1. nitromagnesite (Mg(NO3)2·6H2O): r²SCAN+rVV10 size of the Mg NMR quadrupolar coupling CQ 1.21 MHz, highest nuclear quadrupole resonance frequency of magnesium 0.348 MHz
2. CsRb2AgF6 (P2_1/c, No. 14): DFT-r2SCAN nearest-neighbour Ag–F distance 2.08 Å, nearest-neighbour Rb–F distance 2.76 Å, nearest-neighbour Cs–F distance 2.82 Å
3. BaBi2O6 (P-31m): r²SCAN + spin-orbit coupling SOC-induced valence-band spin splitting 0.00 meV, k-linear spin-splitting coefficient of the valence band 0.00 eV Å, SOC-induced conduction-band spin splitting 0.00 meV, conduction-band spin-splitting constant α 0.00 eV Å
4. Ca3Ag2Ge (P-3m1, No. 164): DFT-r2SCAN shear modulus μ 27.3 GPa, modulus of elasticity 68.1 GPa, negative ratio of transverse to axial strain 0.25, mass density 4.66 g/cm³, bulk modulus of elasticity 45.2 GPa, A^U 0.20